{"compound": "KHg", "space_group": "P-1", "method": "r2SCAN", "compression modulus [GPa]": 11}
{"compound": "CaMg2Y2", "space_group": "Cmcm, No. 63", "method": "r2SCAN", "compression modulus [GPa]": 36}
{"compound": "PdPtZn4", "space_group": "C2/m", "method": "r2SCAN", "compression modulus [GPa]": 149}
{"compound": "ordered TlTe0.5S1.5", "space_group": "Pnma, No. 62", "method": "r2SCAN+rVV10", "compression modulus [GPa]": 24}
{"compound": "AlCrO8W2", "space_group": "P2/c, No. 13", "method": "r2SCAN+U", "compression modulus [GPa]": 231}
{"compound": "AuPt2Y", "space_group": "I4/mmm, No. 139", "method": "r2SCAN", "compression modulus [GPa]": 159}
{"compound": "P3Y4", "space_group": "R-3m, No. 166", "method": "r2SCAN+rVV10", "compression modulus [GPa]": 70}
{"compound": "Cu2La3Si4Zn2", "space_group": "Immm, No. 71", "method": "r2SCAN", "compression modulus [GPa]": 91}
{"compound": "V5P4", "space_group": "I4/m", "method": "r2SCAN", "compression modulus [GPa]": 126}
{"compound": "AgAlCsF6", "space_group": "Pnma, No. 62", "method": "r2SCAN", "compression modulus [GPa]": 46}
{"compound": "SrAuZnSi2", "space_group": "I-4m2", "method": "r2SCAN", "compression modulus [GPa]": 86}
{"compound": "Ir2PdSc3Sn3", "space_group": "P-62m, No. 189", "method": "r2SCAN", "compression modulus [GPa]": 135}
{"compound": "Ca6Pt2N", "space_group": "P21/c", "method": "r2SCAN", "compression modulus [GPa]": 42}
{"compound": "Mg2Rh5BeB2", "space_group": "P4/mbm", "method": "r2SCAN", "compression modulus [GPa]": 200}
{"compound": "Co2CrPd9", "space_group": "P4/mmm, No. 123", "method": "r2SCAN", "compression modulus [GPa]": 173}
{"compound": "Cs4H10Mg3", "space_group": "Cmce, No. 64", "method": "r2SCAN", "compression modulus [GPa]": 21}